Compound & Space group & Case & Theory & Remark & Result \\
\hline
Ga$_{2}$In$_{2}$N$_{3}$As & P3m1 & uniaxial strain ε = -0.8% along [0001] & PBEsol & - & average DOS within approximately ±0.2 eV of the Fermi level 0.094 states/eV per atom; strain energy per atom 0.550 meV atom⁻¹; longitudinal stress in uniaxial tension (+) or compression (−) -1.323 GPa \\
CuBS$_{2}$ & P2$_{1}$ & uniaxial strain ε = -0.75% along [001] & HSE06 & doubtful & electron band mass 0.92 m₀ \\
Rb2TaBr6 & Fm-3m & - & PET-MAD-S 1.6 (machine-learned potential) & - & volume 32.9 Å^3/atom \\
Ga$_{2}$InPdLa & Imm2 & - & r²SCAN & - & average DOS within approximately ±0.2 eV of the Fermi level 0.444 states/eV per atom \\